Computed values

an adlayer of atomic O on Ni-terminated δ-Ni2Si(100) (axes b < a < c), 1.05 nm² cell | RPBE//rev-vdW-DF2 (remark: not checked against measurements; the surface itself rearranges) | mean formation energy per adsorbate at 7.6 per nm², against O₂(g) -2.06 eV | mean formation energy per adsorbate at 9.6 per nm², against O₂(g) -2.00 eV
acetylacetonate (acac) adlayer on Ru(10-11), 0.93 nm² cell, acac: acetylacetonate | optB88-vdW//rev-vdW-DF2 (remark: not checked against measurements; at best metastable in rev-vdW-DF2; a forced packing, past saturation) | ΔE_f per adsorbate at θ = 5.4 nm⁻² (ref. CH₄(g), H₂O(g), H₂(g)) 5.01 eV